Simulation summary

According to GGA-PBEsol, MoSi2-type Au2Al has an electronic density of states near the Fermi level (within about 0.2 eV) of 0.240 states/eV per atom and an average electron speed at the Fermi level of 11.52 10⁵ m/s.
According to GGA-PBE, Fe(Bi) (q = 0) in BiFeO2S in P4mm (30-atom supercell, elemental reference states) has a formation enthalpy of 1.39 eV.
At the PET-OMat-S (machine-learned potential) level, the (0001) surface of delta-Al3Ni2 in P-3m1 (14.6 Å film) shows a surface formation energy of 1.67 J m⁻².
According to LAK, rock-salt TaC in Fm-3m has an electronic density of states near the Fermi level (within about 0.4 eV) of 0.289 states/eV per atom.